According to r2SCAN, Cs2Na2B10O17 (C2/c) has an E above hull of 0.0 meV/atom, a cohesive energy of 6.24 eV per atom and a density of 3.01 g/cm³.